DFT results

ZnInGaO4 in R3m, Co on Zn's site, in the growth that favours it most, with chemical potentials relative to the elements of 0 eV for Co and -0.85 eV for Zn by r2SCAN with HSE06 band edges (remark: not checked against measurements) -> formation energy at the VBM for charge state +2 -2.71 eV, formation energy at the VBM for charge state +1 -1.88 eV, formation energy at the VBM for charge state 0 0.10 eV, formation energy ΔE$_f$ with the Fermi level at the center of the bandgap -0.37 eV